DFT results

Nb6WC2As5 (P3m1, no. 156); PET-OMAD-S (machine-learned potential); Hill shear modulus: 109.8 GPa; E_Hill: 277.1 GPa; single-crystal elastic constant C11: 286.5 GPa; single-crystal elastic constant C12: 109.1 GPa; single-crystal elastic constant C13: 146.9 GPa; single-crystal elastic constant C33: 402.8 GPa
RhCu2Al3 (Fmm2, no. 42); DFT-PBEsol; mean atomic volume: 13.8 Å^3/atom
GeSi2 (C2/m); HSEsol; calculated Eg (direct): 1.052 eV
Li3N (P6/mmm, no. 191), +3% biaxial (10-10) strain at constant perpendicular cell length; PBE0; calculated Eg (direct): 2.679 eV
HfNiGe (P4/nmm, no. 129), constrained to the PdNiGe lattice; DFT-PBE; mean density of states in a window of roughly ±0.2 eV centred on EF: 0.432 states/eV per atom
VO2 (I41/amd); DFT-PBE; mean density of states in a window of roughly ±0.2 eV centred on EF: 0.605 states/eV per atom; spin polarization around the Fermi energy: 98.98 %; max. atomic spin moment ms: 1.205 μB
Ge2TeSe, 2D sheet, +2% uniaxial strain along the shortest lattice vector, other dimensions fixed; rSCAN (remark: doubtful: the k-points may have missed a band edge, or a crossing of bands); electron affinity: 3.66 eV
CoW (Pmma); DFT-PBEsol; mean atomic volume: 12.7 Å^3/atom